First-principles data

We ran r2SCAN+rVV10 on the etch step *AsH + HCl(g) → Cl (on 1 Ga) + *AsH-H (HCl splitting its H-Cl bond; once the site has reacted with 1 HCl) on bare GaAs(110) slab (supercell cross-section 1.35 nm²) and found that its As–H distance of the newly created bond at the product geometry is 1.52 Å.